Crystal  Space group  Functional  Result
PdAu₂Ga  Fmmm  PET-OMat-S (machine-learned potential)  shear modulus (Hill average) 22.54 GPa; Young's modulus (Hill average) 63.81 GPa; Poisson's ratio (Hill average) 0.415; longitudinal speed of sound in a polycrystal 3.317 km/s; transverse speed of sound in a polycrystal 1.263 km/s; elastic Debye temperature 166.7 K
MgHgSe₂  C2/m  DFT-PBEsol  shear modulus (Hill average) 13.30 GPa; Young's modulus (Hill average) 34.25 GPa; Poisson's ratio (Hill average) 0.287; longitudinal speed of sound in a polycrystal 2.601 km/s; transverse speed of sound in a polycrystal 1.421 km/s
Rb₂AgInBr₄  P2/m  MACE-MPA-0 (machine-learned potential)  shear modulus (Hill average) 5.74 GPa; Young's modulus (Hill average) 14.78 GPa; Poisson's ratio (Hill average) 0.289; longitudinal speed of sound in a polycrystal 2.232 km/s; transverse speed of sound in a polycrystal 1.216 km/s; elastic Debye temperature 120.0 K
CuMn₂As₂O₈  P-1  DFT-PBEsol  shear modulus (Hill average) 26.73 GPa; Young's modulus (Hill average) 71.50 GPa; largest spin moment on one atom 3.893 μB; Poisson's ratio (Hill average) 0.338; longitudinal speed of sound in a polycrystal 4.859 km/s; transverse speed of sound in a polycrystal 2.405 km/s
Tl₂Al₂SeTe₃  P3m1  rVV10  shear modulus (Hill average) 11.62 GPa; Young's modulus (Hill average) 30.05 GPa; elastic constant C11 48.58 GPa; elastic constant C12 18.11 GPa; elastic constant C13 12.98 GPa; elastic constant C33 35.93 GPa
SrMg₂P₂  P-3m1  PET-OMAD-S (machine-learned potential)  shear modulus (Hill average) 40.00 GPa; Young's modulus (Hill average) 96.18 GPa; elastic constant C11 107.9 GPa; elastic constant C12 34.42 GPa; elastic constant C13 28.61 GPa; elastic constant C33 88.50 GPa
MgLa3O  Pm-3m  DFT-PBEsol  shear modulus (Hill average) 34.42 GPa; Young's modulus (Hill average) 87.03 GPa; elastic constant C11 110.7 GPa; elastic constant C12 36.90 GPa; elastic constant C44 32.85 GPa; Poisson's ratio (Hill average) 0.264
BeZnS₂  Pmn2₁  DFT-PBEsol  shear modulus (Hill average) 47.17 GPa; Young's modulus (Hill average) 119.7 GPa; highest zone-centre vibration of the computed cell 587.9 cm⁻¹; Poisson's ratio (Hill average) 0.269; longitudinal speed of sound in a polycrystal 6.553 km/s; transverse speed of sound in a polycrystal 3.682 km/s
SrCuP  P-6m2  PET-OMAD-S (machine-learned potential)  shear modulus (Hill average) 48.60 GPa; Young's modulus (Hill average) 117.7 GPa; elastic constant C11 166.1 GPa; elastic constant C12 49.20 GPa; elastic constant C13 17.31 GPa; elastic constant C33 125.4 GPa
LiCuInAlS4  I-4  revPBE0  shear modulus (Hill average) 25.41 GPa; Young's modulus (Hill average) 65.91 GPa; elastic constant C11 72.44 GPa; elastic constant C12 40.92 GPa; elastic constant C13 45.17 GPa; elastic constant C33 81.63 GPa
Au2InGaTe4  I-42m  DFT-PBEsol  shear modulus (Hill average) 16.26 GPa; Young's modulus (Hill average) 44.20 GPa; elastic constant C11 65.52 GPa; elastic constant C12 45.27 GPa; elastic constant C13 45.98 GPa; elastic constant C33 64.17 GPa
Cs₄SSe  R-3m  PET-OMAD-S (machine-learned potential)  shear modulus (Hill average) 3.57 GPa; Young's modulus (Hill average) 9.85 GPa; elastic constant C11 18.73 GPa; elastic constant C12 10.74 GPa; elastic constant C13 11.49 GPa; elastic constant C33 17.37 GPa